{"compound": "RbCd4P2As", "space_group": "R-3m", "method": "PBEsol", "E_f [eV atom⁻¹]": -0.20}
{"compound": "Sr2TeBr2", "space_group": "R-3m", "method": "rev-vdW-DF2", "E_f [eV atom⁻¹]": -2.11}
{"compound": "Pd3In", "space_group": "Pm-3m", "system": "-1% strain applied along the [001] axis", "method": "PET-OMAD-S (machine-learned potential)", "energy relative to the unstrained structure [meV/atom]": 0.306, "uniaxial stress σ (positive in tension) [GPa]": -0.583}
{"compound": "Sr2NiO2F2", "space_group": "I4/mmm", "method": "r²SCAN", "theoretical density [g/cm^3]": 5.095, "mean NN distance [Å]": 2.245, "cell parameter a [Å]": 3.912, "c lattice constant [Å]": 12.94, "mean bond length between the Ni site and its 4 nearest neighbours [Å]": 1.956}
{"compound": "PNO2F6", "space_group": "Cmmm", "system": "at 2 GPa", "method": "rVV10", "frequency of the lowest Γ-point optical mode (negative values denote imaginary frequencies) [cm^-1]": 10.82}
{"compound": "RbLi2As", "space_group": "Fm-3m", "method": "PET-MAD-S 1.6 (machine-learned potential)", "V/N [Å³/atom]": 21.8}
{"compound": "Nb5As2P3", "space_group": "P-6m2", "method": "r2SCAN+SOC", "E_f [eV atom⁻¹]": -0.98}
{"compound": "MnIn2S2Se2", "space_group": "P1", "method": "PBEsol", "net magnetization [μB per atom]": 0.71}